Simulation summary

r2SCAN meta-GGA run on orthorhombic La4InSn3 (No. 25) finished: calculated band gap = 0.00 eV